Q: What does rev-vdW-DF2 give for the band of the skeletal bend at CH bonded to two C and Ir (mixed with the skeletal bend at Ir bonded to four C and O; the 3rd highest in wavenumber of 4 such; one mode per cell) at the reacting site after the step O-H* + Ir(MeCp)(chd) → O-Ir(chd)* + MeCpH (chd = 1,3-cyclohexadiene) on low-cristobalite SiO₂(101) (single-silanol coverage: 4.9 nm⁻²) (supercell cross-section 1.6 nm²) (remark: such values missed their lab check in r2SCAN+rVV10; the product may have lower forms)?
A: The band position (harmonic approximation) is 499 cm^-1.